Calculated properties

- unsupported (100) nanosheet of 6 cation layers taken from the θ polymorph of Al2O3 (C2/m), indexed on a 11.8 × 2.9 × 5.6 Å cell, 2×1 cell, with 2 × (O replaced by NH) on each face per 33 Å² cell: r2SCAN+rVV10 (remark: not checked against measurements) average bond length d_avg in cation layer 1 from the surface (mean of both sides of the slab) 1.860 angstrom, average bond length d_avg in cation layer 2 from the surface (mean of both sides of the slab) 1.849 angstrom, average bond length d_avg in cation layer 3 from the surface (mean of both sides of the slab) 1.850 angstrom
- antipolar orthorhombic (Pbca) ZrO2 with Gd on 6.25% of the cation sites and compensating vacancies on 1.56% of the O sites, clamped to the polar phase's (001) plane at -2% biaxial strain, in its own lowest orientation, one quasi-random Zr30Gd2O63 cell: HSE06 on r2SCAN+rVV10 geometries (remark: not checked against measurements; 4f levels left out) HOMO energy relative to the polar Pca2_1 film, anion-aligned -0.16 eV, E_CBM − E_CBM(polar Pca21 film), aligned at the anions -0.34 eV
- D019 Al3Y(0001) roughened by 0.5 monolayer of its own atoms on random lattice sites, mean of 2 samples, 137 Å² surface cell: DFT-r2SCAN (remark: not checked against measurements) k∥-conserving fraction of electron reflection 0.49, interband reflection probability of electrons 0.39
- the aqueous reaction NH3 + SiH(SiH3)3 → Si(NH2)(SiH3)3 + H2, undissociated molecules at 1 mol/L in pure water, no explicit solvent: ωB97M-V/C-PCM//B3LYP-D4 (remark: checked against only a few measurements) ΔG at 25 °C -1.6 kJ mol⁻¹
- bixbyite yttria, point defect La_Y, lattice site of multiplicity 8 and Wyckoff letter a, bonded to 6 O, bond lengths averaging 2.28 Å: DFT-r2SCAN unpaired-electron count n_unp at a net charge of 0 0.0, unpaired-electron count n_unp at a net charge of -1 1, La local moment for q = -1 (PAW sphere) 0.12 μ_B
- amorphous HfO2 with 6.7 OH per nm², reaction Hf(NMe2)4 → HfC8H24N4(H)* (in which the surface's O-H bond parts, with what it took from the surface in brackets; Hf(NMe2)4 = tetrakis(dimethylamido)hafnium) at a full inhibitor layer of trimethoxy(propyl)silane (bound by Si(nPr)(OMe)3 + H* → SiC5H13O2* + CH4O; 2.5 per nm²), less one molecule per cell,, 1.19 nm² cell, gas at 10 Pa: transition-state theory on ωB97M-V//r2SCAN+rVV10 (remark: not checked against measurements; one patch of a glass that a learned potential made; with estimated vibrations) log10(k/s⁻¹) from the adsorbed state at 250 °C 6.1
- alpha-stannous oxide, point defect Sr_Sn: DD-RSH-CAM (remark: this method missed its lab check) only stable charge state 0.00 e
- a-SiO2 with an OH site density of 4.1 sites/nm², reaction Ru(tmm)(CO)3 → Ru(tmm)(CO)2* + CO (Ru(tmm)(CO)3 = tricarbonyl(trimethylenemethane)ruthenium) at a full inhibitor layer of butylphosphonic acid (bound by BuPO3H2 + OH* → PC4H10O3* + H2O; 3.4 per nm²), A = 1.45 nm², P = 10 Pa: transition-state theory on r2SCAN+rVV10 (remark: not checked against measurements; from a constrained structure, not a true saddle; one patch of a glass that a learned potential made; the final products' energy is unknown; the slab has a lower form; with estimated vibrations) log10 of the net turnover frequency in s⁻¹ at 150 °C, neglecting competing reactions -38.0, log10 of the net turnover frequency in s⁻¹ at 250 °C, neglecting competing reactions -31.1, log10 of the net turnover frequency in s⁻¹ at 350 °C, neglecting competing reactions -26.4
- amorphous In-Zn-O with In:Zn = 1:3, O atom (bonded to 4 Zn; 2.99 Å from the defect) at interstitial H (charge -1; as a hydroxyl; nearest metals Zn at 2.4 Å, In at 2.5 Å, Zn at 2.6 Å, In at 2.6 Å and Zn at 2.8 Å): DFT-r2SCAN (remark: not checked against measurements; a learned potential made the glass; metals trap two of the electrons, and in HSE06 such forms are almost never as stable as charge +1; includes a lasting rearrangement of the glass; without the cell's charged background, about 0.2 eV higher per unit of positive charge; with the core hole its sign may differ) initial-state O 1s core-level shift (CLS) from the mean O binding energy in the defect-free film -0.09 eV, O 1s binding energy shift in the initial-state approximation, relative to the same atom without the defect 0.32 eV
- Bi [R-3m], (0001) surface, A7 structure, 16.6 Å slab, relaxed in the 1×1 cell, cut between atomic planes 2.53 Å apart, for the outermost Bi atom: DFT-r2SCAN out-of-plane displacement Δz from the bulk site (positive outward) 0.03 angstrom, in-plane displacement from the bulk position 0.00 angstrom, Bader charge -0.02 e, closest Bi–Bi separation 3.071 angstrom
- clean silicon (001) surface with a 2×1 reconstruction, reaction SiH2Cl2(g) → SiHCl2* + H* (dissociative adsorption; SiHCl2 goes to the Si atom and H to the Ga atom) at the two atoms of one dimer (bare Si and bare Ga), 2.36 nm² surface cell: transition-state theory on RPBE//r2SCAN+rVV10 (remark: r2SCAN+rVV10 missed its lab check on barriers) log10(rate/s⁻¹) per free site from the gas at 1 Torr, 400 °C -4.8, log10(rate/s⁻¹) per free site from the gas at 1 Torr, 600 °C -3.4, log10(rate/s⁻¹) per free site from the gas at 1 Torr, 800 °C -2.5, log10(rate/s⁻¹) per free site from the gas at 1 Torr, 1000 °C -1.8
- the reaction SiI* → I* + Si* on Ni-terminated δ-Ni2Si(100) (axes b < a < c): harmonic transition-state theory on rev-vdW-DF2 (remark: this method missed its lab check on barriers; a bond is so stretched that an adsorbate may be little more than its pieces) lg(k_fwd/s⁻¹) at 200 °C 10.4, lg(k_fwd/s⁻¹) at 300 °C 10.7, lg(k_fwd/s⁻¹) at 400 °C 10.9
- gas-phase reaction SbMe3 + H2O → SbMe2(OH) + CH4: transition-state theory on ωB97M-V//PBE0-D3(BJ) (remark: not checked against measurements; the barrier from the reactants' complex may be much higher) log10 of the effective first-order rate constant in s⁻¹ for 100 Pa of coreactant at 200 °C -16.9, log10 of the effective first-order rate constant in s⁻¹ for 100 Pa of coreactant at 300 °C -13.4, log10 of the effective first-order rate constant in s⁻¹ for 100 Pa of coreactant at 400 °C -10.9
- magnesia (MgO), point defect Ag_i, using elemental reference phases for the atomic chemical potentials: r2SCAN with HSE06 band edges (remark: a lower state may be missing; not checked against measurements) defect formation energy E^f for a mid-gap Fermi level 9.91 eV, preferred defect charge q with the electron chemical potential at mid-gap 1 e
- bare a-InGaZnO4 surface, surface Ga atom (bonded to 3 O, and to O of the adsorbate; 2.0 Å below the adsorbate-free surface's top heavy atom) beside reacted MoO2Cl2 (split into ClMoO2 (on Ga and O) and Cl (on Zn)), adsorption density 0.86 nm⁻²: HSE06 ΔSCF on r2SCAN+rVV10 geometries (remark: its lab check passed, but had no case like this; one small patch, and a learned potential made the glass; its calibration, in a metal, may not carry over; other products may be lower) Ga 2p3/2 XPS peak position on a binding-energy scale zeroed at the adsorbate-free surface's vacuum level and calibrated with one measured line 1123.81 eV
- gaseous [B(SH)3]2: PBE0-D3(BJ) central-atom-to-ligand B-S distance 1.801 angstrom, q_IAO of the central B -0.16 e, Bader charge of the central B atom 1.74 e, interatomic distance between the two central atoms 4.011 angstrom
- gaseous WCl5(SH)⁻, doublet, anion of: pentachloro(sulfanyl)tungsten: ωB97X-D3(BJ) vibrational zero-point energy 0.436 eV, harmonic wavenumber of the lowest-frequency vibration 77 cm⁻¹, highest harmonic vibrational frequency 2733 cm⁻¹
- unsupported 6-cation-layer (001) slab cleaved from ferroelectric o-HfO2 (Pca21), Ti-doped in the outermost cation plane of the negative polar face, 1 Hf replaced per 1×2 cell of 52 Å², 2 H⁺ per cell added to that face and 2 OH⁻ to the positive face, polar axis c: r2SCAN on r2SCAN+rVV10 geometries (remark: not checked against measurements) solution energy relative to rutile TiO2 and monoclinic HfO2 -0.399 eV per Ti
- Al_Ni at the Σ5(310)[001] STGB in NiAl (CsCl structure), areal solute density 1.29 atoms/nm²: r2SCAN + Landauer transport (remark: this method missed its lab check on pure metals' clean boundaries; may not be converged) solute-induced increase in specific grain boundary resistance 0.070 fΩ m², AR 0.645 fΩ m², average probability of electron reflection 39.2 %, G/A (Landauer) 0.6081 ×10¹⁵ S/m²
- Ru(0001) with one hcp-bound O atom per four top-layer Ru atoms (2×2 periodicity), Br atom (bonded to 3 Ru of the surface; one of 2 alike) of reacted SiBr4 (split into Br2Si (on O and Ru) and 2 × Br (on Ru)), adsorption density 0.99 nm⁻²: RPBE ΔSCF on r2SCAN+rVV10 geometries (remark: not checked against measurements; other products may be lower) Br 3d5/2 CLS vs. Si-bonded Br in gas-phase SiBr4 (WF of the adsorbate-free surface added) -2.38 eV
- brookite TiO2 with 1 Ti replaced by Hf in a cell of 8 formula units, P1 symmetry, relaxed to zero stress: r2SCAN+rVV10 (remark: not checked against measurements; the brookite cell's phonons weren't tested) average length of the bonds to titanium 1.945 angstrom, effective coordination number of Ti 5.7, average length of the bonds to hafnium 2.057 angstrom, effective coordination number of Hf 5.9
- otherwise H-terminated Si(001)-(2×1) with rebonded SB steps, reaction Si3H8(g) → Si3H7* + H* (dissociative adsorption) at two neighbouring rebonded atoms at a step's foot (bare Si and bare Si), 4.73 nm² surface cell: RPBE//r2SCAN+rVV10 (remark: not checked against measurements) ΔE_ads before reaction (negative if bound) 0.24 eV, energy change on going from the separated reactants to the product -1.83 eV
- splitting of a free C2F5COF molecule into neutral CF3CFCFO and F fragments, parent molecule: pentafluoropropionyl fluoride: PBE0-D3(BJ)//ωB97X-D3(BJ) (remark: not checked against measurements) bond dissociation energy D_0 4.38 eV
- zinc blende GaN doped with 4.17% Yb on the cation sites, unstressed, disorder represented by a single Ga46Yb2N48 quasirandom cell: r2SCAN+rVV10 (remark: not checked against measurements) total energy relative to the wurtzite structure 19.4 meV per formula unit
- amorphous In-Ga-Zn oxide (In:Ga:Zn = 1:1:2), Zn atom (bonded to 4 O; to 5 O without the defect; 2.23 Å from the defect) at interstitial H (charge +1; as a hydroxyl; nearest metals Zn at 2.2 Å, Zn at 2.4 Å, Zn at 2.5 Å, Ga at 2.5 Å and In at 2.7 Å): LAK on r2SCAN geometries (remark: such values missed their lab check; a learned potential made the glass; the sign means little, as η is near 1) ⁶⁷Zn quadrupole coupling constant (C_Q) -23.2 MHz
- ligand-exchange equilibrium [Hf(OH)4(H2O)2] + H4SiO4 ⇌ [Hf(H3SiO4)(OH)3(H2O)2] + H2O in water, ligand, in any protonation state: silicate: ωB97M-V/SMD//B3LYP-D4 with 12 explicit outer waters (remark: not checked against measurements, and ωB97M-V/SMD's mean absolute error on binding constants is 1.8 log units) log Keq at 25 °C 4.1, standard Gibbs energy of reaction (ΔrG°) at 25 °C -23.3 kJ mol⁻¹
- polar dissociation of an isolated CH2=CF molecule to C2HF⁺ and H⁻ by electron impact, parent molecule: 1-fluorovinyl radical: PBE0-D3(BJ)//ωB97X-D3(BJ) (remark: not checked against measurements) thermodynamic threshold (T = 0 K) 12.68 eV
- monoclinic Nb2Te3 [C2/m], relaxed using the r2SCAN functional, b the shortest axis and a the longest: HSE06 + Boltzmann transport with a constant mean free path (remark: the same calculation in r2SCAN missed its lab check; without dispersion, so weakly bound layers or chains may lie too far apart; the mean Hall coefficient's sign depends on the scattering that is assumed; so anisotropic that a polycrystal's value can lie far from the mean) single-band carrier concentration at 295 K from the absolute value of the mean RH 1.04 ×10²² cm⁻³, Hall mobility μH at 295 K per nanometer of mean free path 0.997 cm²/Vs
- iridium (Ir), point defect V_Ir, at the energy minimum of the migration path: DFT-PBEsol (remark: this method missed its lab check) elastic dipole P, with Pij = P δij (positive for expansion of the host) -12.8 eV
- amorphous In-Ga-Zn oxide (In:Ga:Zn = 1:3:2), O atom (bonded to 2 Ga and 1 Zn; 3.10 Å from the defect) at an O vacancy holding one H (charge +1; as H on metal; the missing O was bonded to 3 Ga; nearest metals Ga at 1.7 Å, Ga at 2.0 Å, Ga at 2.2 Å, Ga at 3.5 Å and Ga at 3.5 Å): LAK on r2SCAN geometries (remark: such values missed their lab check; a learned potential made the glass) ¹⁷O C_Q 5.65 MHz
- first transition state in the aqueous cleavage of the Si-H bond of SiH(SiH3)2-H (a cluster model of silicon) by HF, 3 further explicit waters, etchant at 1 mol/L, associative path; at this point: Si-F forms and 2 H transfers: ωB97M-V/SMD//B3LYP-D4 Si-H WBO (bond to leaving group) 0.91, intrinsic atomic orbital partial charge on the central silicon atom 0.45 e, IAO charge on the leaving H -0.16 e, Wiberg bond index of the forming Si–F bond 0.24
- bare W(110), MoCl5 adsorbed on a full inhibitor layer of methanethiol (bound by MeSH → CH3S* + ½ H2; 8.1 per nm²), 1.48 nm² cell: optB88-vdW//r2SCAN+rVV10 (remark: not checked against measurements; the adsorbed precursor is ionized, so this holds only at about one per cell) molecular adsorption energy (negative if bound) -2.09 eV